Calculated properties

When Be$_4$Hg$_2$S$_3$Se$_3$ (P3m1, no. 156) is calculated with HSE06, the calculated band gap E$_g$ is 2.0 eV. When Ir$_4$ScSr (F$\bar{4}$3m, no. 216) (on the lattice of SrYIr4) is calculated with PBEsol+SOC, the calculated band gap E$_g$ is 0.0 eV. We ran vdW-DF-cx on Al$_3$AsP$_2$ (I$\bar{4}$m2, no. 119) and found that its calculated band gap E$_g$ is 1.4 eV. We ran HISS+SOC on CaSiTeO6 (P312) and found that its calculated band gap E$_g$ is 6.5 eV.